Relaxed structures from a DFT study of the gas-phase ligand exchange PtH(CH3)(CO)2 + AlH3 → PtH2(CO)2 + AlH2(CH3)

They can include metastable forms and fragments. Learned potentials proposed many of the starting structures.

The products' complex (1 Al, 3 C, 7 H, 2 O and 1 Pt atoms, singlet), relaxed in ωB97X-D3(BJ):
14
pbc="F F F"
Pt -0.499 1.204 -0.134
C 1.44 -2.024 0.928
H 0.992 -2.855 1.499
H 2.3 -2.442 0.377
H 1.83 -1.291 1.652
C -0.701 3.054 0.32
O -0.792 4.148 0.622
C -1.778 1.119 -1.66
O -2.497 1.046 -2.528
H 0.526 1.199 1.061
Al 0.145 -1.231 -0.289
H -0.589 -2.032 -1.446
H -1.135 -0.249 0.609
H 0.757 0.355 -1.011

The reactants' complex (1 Al, 3 C, 7 H, 2 O and 1 Pt atoms, singlet), relaxed in ωB97X-D3(BJ):
14
pbc="F F F"
Pt -0.3 -0.781 0.321
C 0.372 -0.725 -1.644
H -0.314 -0.204 -2.327
H 1.364 -0.263 -1.735
H 0.461 -1.777 -1.968
C -2.134 -0.293 -0.326
O -3.119 0.047 -0.757
C -0.613 -0.918 2.267
O -0.714 -1.002 3.389
H 1.235 -1.05 0.614
Al 0.901 1.573 0.511
H 2.355 1.513 -0.13
H -0.28 2.261 -0.323
H 0.785 1.62 2.108
